First-principles data

[r2SCAN on r2SCAN+rVV10 geometries] W(110) (clean surface), surface W atom (bonded to H and 10 W, and to C of the adsorbate; level with the adsorbate-free surface's top heavy atom; one of 4 alike) beside reacted InMe3 (split into CH3In (on W) and 2 × CH3 (on W)), adsorbed at an areal density of 0.88/nm² (remark: other products may be lower): Q_Bader of W (ground state) = 0.12 e, final-state partial charge on W from Bader analysis, including the charge of the core hole = -0.46 e